{"compound": "monoclinic In3AlN4", "space_group": "Pm", "system": "+1.5% biaxial strain in (100), no Poisson relaxation", "method": "GFN1-xTB (tight binding)", "strain energy E_s [meV per atom]": 4.094, "average in-plane stress (tensile positive) [GPa]": 2.634}
{"compound": "rhombohedral Ge2ZrSnO6", "space_group": "R3m", "system": "(10-10) in-plane biaxial strain of +2%", "method": "DFT-PBEsol", "strain energy E_s [meV per atom]": 5.429, "average in-plane stress (tensile positive) [GPa]": 3.260}
{"compound": "HfZrC2", "space_group": "P4/mmm", "system": "-1.2% uniaxial strain along [001]", "method": "PET-MAD-S 1.6 (machine-learned potential)", "strain energy E_s [meV per atom]": 2.594, "uniaxial stress σ (positive in tension) [GPa]": -5.532}
{"compound": "WC-type WN", "system": "uniaxial ε_[1-100] = +3.6%, ε_⊥ = 0", "method": "DFT-PBE", "remark": "doubtful", "strain energy E_s [meV per atom]": 24.65}